Calculated properties

TlBiO3 (space group Pcca, no. 54)
functional: r2SCAN+rVV10
enthalpy of formation: -1.04 eV atom⁻¹